Calculated properties

r2SCAN on HSE06 geometries predicts that interstitial Si in 3C-SiC [F-43m] (3C polytype, charge +1, spin 1/2, about Cs symmetry) (remark: this charge is never the stable one; the state is in doubt) has a net spin on all the C atoms of 0.32 electrons and a net spin on all the Si atoms of 0.68 electrons.